Calculated properties

Compound; Space group; System; Functional; Remark; Average electron effective mass [m_0]; experiment
rhombohedral InBPSb; #160; -; PBE+D3(BJ); -; 0.33; -
tetragonal Na4SnS4; #114; +2% axial strain along [110] at fixed cross-section; DFT-LDA; -; 0.28; -
monoclinic ordered In0.25Ga0.75P0.75As0.25; #8; -2% equibiaxial strain in (001); DFT-LDA; -; 0.08; -
cubic GaP; -; +1.2% equibiaxial strain in (001); PBEsol+D3; doubtful; 0.09; GaP (F-43m): electron mass = 0.25 m_e (n-type, cyclotron mass, B along [100], pulsed-field cyclotron resonance)
monoclinic ordered Y3Sc0.5In0.5N4; #10; +0.5% equibiaxial strain in (001); GGA-PBE; -; 0.24; -
tetragonal LaNbO4; #115; -; GGA-PBEsol; doubtful; 0.65; -
B1 LiCl; -; at 6 GPa; GLLB-SC; -; 0.45; -
hexagonal SiSbAsO7; #173; +2.4% equibiaxial strain in (11-20); r2SCAN+D4; -; 0.51; -
monoclinic ordered W0.75Mo0.25S1.5Te0.5; #6; -0.75% equibiaxial strain in (001); PBE+D3(BJ); -; 0.58; -
Ge2N2O; Cmc21; -; DFT-LDA; -; 0.37; -
hexagonal SnZnSSe; #187; -; rev-vdW-DF2; doubtful; 0.74; -
rhombohedral PbHgS2; #160; -; PBE+D3; -; 0.22; -
tetragonal LaBiAl2O6; #132; -; r2SCAN+D3(BJ); -; 0.48; -
CdZnSi2O6; R3; +3% uniaxial strain along [1-100], other dimensions held; GGA-PBEsol; -; 0.30; -
In2Si2O7; Fd-3m; on the lattice of In2Ge2O7; r²SCAN; -; 0.25; -
orthorhombic W2MoO9; #65; (100) plane strained biaxially by +1.6%, remaining dimensions unchanged; GGA-PBE; doubtful: the gap is so narrow that the bands may be inverted; 0.23; -